r²SCAN run on TiFeKSe3 (P2_1/m, No. 11) finished: magnetic moment = 0.50 μB per atom
r²SCAN run on VTiRbS4 (Cm, No. 8) finished: magnetic moment = 0.00 μB per atom
r²SCAN run on AgNiMg2 (P4/mmm, No. 123) finished: magnetic moment = 0.00 μB per atom
r²SCAN run on Co2TaTi3 (P4/mmm, No. 123) finished: magnetic moment = 0.27 μB per atom